Calculated properties

crystal, space group, functional, calculated excess of the least direct gap over the band gap by DD-RSH-CAM [eV]
GeHg2O4, #70, DD-RSH-CAM with spin-orbit coupling, 0.25
Cl5Cs3Mg, #140, DD-RSH-CAM with spin-orbit coupling, 0.00
Na3CH2Cl3, #67, DD-RSH-CAM, 0.00
Ag2CdIn2S5, #4, DD-RSH-CAM with spin-orbit coupling, 0.00
IrPTe, #61, DD-RSH-CAM with spin-orbit coupling, 0.06
HfN4TiZn2, #6, DD-RSH-CAM with spin-orbit coupling, 0.13
Cu2Se4SiSr, #40, DD-RSH-CAM with spin-orbit coupling, 0.13